When Ag₃Ir₂LiO₆ (space group C2/m) is calculated with DFT-r2SCAN, the Vzz(Li) is 0.01 ×10²¹ V/m², the Vzz(Ir) is -4.27 ×10²¹ V/m², the electric field gradient asymmetry η at the iridium nucleus is 0.74, the Ir quadrupolar coupling constant CQ (absolute value) is 84.3 MHz and the highest nuclear quadrupole resonance frequency of iridium is 45.9 MHz.